First-principles data

ωB97M-V//r2SCAN+rVV10 gives HfCp(NMe2)3 adsorbed on bare In0.5Ga0.5As(110) (undissociated, 0.51 molecules/nm²) (remark: the same calculation in r2SCAN+rVV10 missed its lab check; the alloy is an ordered stand-in) an adsorption energy (negative if bound) of -1.63 eV.